Calculations on a defect pair of an Al substitutional on Si and an O substitutional on C in 4H-SiC (4H polytype, charge 0, spin 1/2, on the hexagonal site of C and the quasi-cubic site of Si, about C1 symmetry, nucleus: Si with 3 C at 1.85 to 1.86 Å, with the most spin) with r2SCAN on HSE06 geometries (remark: the isotropic part lacks core polarization) yield a ²⁹Si isotropic hyperfine coupling constant of -409 MHz and a silicon-29 dipolar hyperfine coupling constant (A∥ − A_iso)/2 of -64.7 MHz. Calculations on a defect pair of a substitutional Au atom and a substitutional Te atom in c-Si (charge +1, spin 1, about C3v symmetry, nucleus: Si with 4 Si at 2.32 to 2.36 Å, 3.69 Å from the atom with the most spin, mean of 3 alike) with HSE (remark: the ground state is unsure; the isotropic part lacks core polarization) yield a ²⁹Si isotropic hyperfine coupling constant of 3.18 MHz and a silicon-29 dipolar hyperfine coupling constant (A∥ − A_iso)/2 of -0.49 MHz.